First-principles data

Task: estimate the r²SCAN with semicore states result for an O atom (bonded to 2 In, 1 Ga and 1 Zn at 1.94 to 2.20 Å) in amorphous InGaZnO4 (defect-free, quenched sample 5) (remark: such values missed their lab check; a learned potential made the glass).
Answer: quadrupole coupling C_Q of ¹⁷O -2.01 MHz